DFT results

When YPd$_2$Au$_8$ in C2/m, no. 12 is calculated with HSE06 (remark: doubtful: it includes the strain energy of another functional's geometry), the formation energy is -0.33 eV per atom.
We ran PET-OMat-S+D3(BJ) (machine-learned potential) on TlCl$_2$Br in Cm, no. 8 and found that its formation energy is -0.90 eV per atom.
When Lu$_2$Pt in Pnma, no. 62 is calculated with r²SCAN, the formation energy is -1.07 eV per atom.
We ran HSE06 on HfTiZr$_4$Ga$_4$ in P4/m, no. 83 and found that its formation energy is -0.61 eV per atom.
When In2Ga3Al2P7 in R3m is calculated with r²SCAN+D3(BJ)-ATM (remark: doubtful: it includes the strain energy of another functional's geometry), the formation energy is -0.51 eV per atom.
We ran HSE06 on Co$_3$Si$_2$Ge in P$\bar{3}$m1, no. 164 (remark: doubtful: it includes the strain energy of another functional's geometry) and found that its formation energy is -0.18 eV per atom.
When Ru$_5$Ni$_2$ in R$\bar{3}$m, no. 166 is calculated with HSE06 (remark: doubtful: it includes the strain energy of another functional's geometry), the formation energy is 0.25 eV per atom.
When Zn2TiO4 in P4322 is calculated with r²SCAN+D3(BJ)-ATM, the formation energy is -2.38 eV per atom. Experimentally, Zn2TiO4 (P4322) has a formation enthalpy of -1649.8 kJ/mol (tetragonal, 298 K).
When ZrTa2N4 in Cmcm is calculated with r²SCAN+D3(BJ), the formation energy is -1.50 eV per atom.
We ran SOGGA on BaPd$_2$Ga in R$\bar{3}$m, no. 166 (remark: doubtful: it includes the strain energy of another functional's geometry) and found that its formation energy is -0.63 eV per atom.
We ran r²SCAN on HgZn$_2$Te$_3$ in Cc, no. 9 and found that its formation energy is -0.44 eV per atom.
We ran rMS-RPBEl on Sr$_3$Au$_2$Al$_7$ in R$\bar{3}$m, no. 166 (remark: doubtful: it includes the strain energy of another functional's geometry) and found that its formation energy is -0.40 eV per atom.
We ran PET-OMAD-S (machine-learned potential) on Nb2Te3 in C2/m and found that its formation energy is -0.46 eV per atom.
When Ag$_2$Cu$_3$AuI$_8$ in C2, no. 5 is calculated with PBEsol, the formation energy is -0.30 eV per atom.
We ran MACE-MPA-0 (machine-learned potential) on Cd$_6$SO$_5$ in R3, no. 146 and found that its formation energy is -1.04 eV per atom.
When Fe$_5$Pt$_4$ in I4/mmm, no. 139 is calculated with MS-B86bl (remark: doubtful: it includes the strain energy of another functional's geometry), the formation energy is -0.22 eV per atom.